Calculated properties

crystal  symmetry  case  experiment  functional  remark  CBM effective mass [mₑ]
Br1 Mo1 Te4  No. 2  at a pressure of 1 GPa  -  r2SCAN+rVV10  -  0.40
TiPtS4  P2/m  -  -  rev-vdW-DF2  doubtful  1.47
lithium niobium sulfide (Li3NbS4)  No. 215  biaxial ε∥ = +2.25%, (001) plane  -  r2SCAN  -  1.97
Sc2Al3BN6  Cm  -  -  PBE  -  0.87
Pb2ZrSnO6  Amm2  -2.25% biaxial strain in the (100) plane, other dimensions held  -  PBE  -  0.29
Ba1 F1 N1 Zn1  No. 129  -  -  PBEsol+D3  -  0.29
Ge1 O2 Pb1  No. 129  -  -  r2SCAN  -  0.35
La2 Mn1 Se2 Te2  -  2D sheet  -  LDA  -  0.73
Cl1 N1 Pb1 Zn1  No. 156  biaxial ε∥ = +3%, (0001) plane  -  LDA  -  0.42
lanthanum scandium oxide (LaScO3)  No. 164  -  -  r2SCAN  -  1.58
ordered Hf0.25Zr0.75O2  No. 3  -  -  PBEsol  -  1.37
copper indium gallium oxide (Cu2InGaO4)  No. 164  at a pressure of 6 GPa  -  PBE  -  0.45
In2 O8 P1 V1  No. 38  biaxial ε∥ = +3.6%, (001) plane  -  rev-vdW-DF2  -  0.52
GeSi3O8  C2  +0.8% uniaxial strain along [010]  -  PBEsol  -  0.60
CsCu2Br3  Cmcm  -0.5% uniaxial strain along [010]  -  r2SCAN  -  0.35
rubidium bismuth arsenide (Rb6BiAs)  No. 123  at a pressure of 6 GPa  -  PBE+D3(BJ)  -  0.16
B2 O6 Pb1 Sn1  No. 148  -  -  PW91  -  0.52
ordered W0.5Mo0.5O3  -  2D sheet, +2% in-plane biaxial strain  -  PBEsol  -  0.63
GeSi9  I-4m2  -  -  PBE  doubtful  0.27
Sb1 Sc1 Se2 Te1  No. 160  -  -  LDA  doubtful: the gap is so narrow that the bands may be inverted  0.73
LiAgH2O2  Pma2  -  -  PW91  -  1.31
YIn2N3  P-3m1  -  -  revPBE  -  0.10
cubic SrSnO3  Pm-3m  +2% uniaxial strain along [111], other dimensions held  -  TPSS  -  0.18
potassium lutetium sulfide (KLuS2)  No. 166  -  -  r2SCAN  -  0.53
titanium tungsten oxide (TiWO5)  No. 26  -  -  PBE  doubtful  1.48
lead tin titanium oxide (Pb2SnTiO6)  No. 123  -  -  PBEsol+U  -  0.30
Ga3AlAs4  Pm  -  -  PBEsol  -  0.05
ordered Mg0.125Zn0.875O  No. 8  under uniaxial strain of +2% in the [100] direction  -  PBEsol  -  0.16
cubic perovskite YAlO3  -  at a pressure of 2.5 GPa  -  LDA (VWN)  -  0.44
NiSnI6  R3  -  -  mBJ  -  1.31
hexagonal WO3  P6/mmm  +3% uniaxial strain along [1-100]  unstrained WO3 (P21/c): electron mass = 0.9 m_e (298 K, approximate value)  RPBE  -  0.25
MgCd2S3  P63mc  -  -  LDA  -  0.15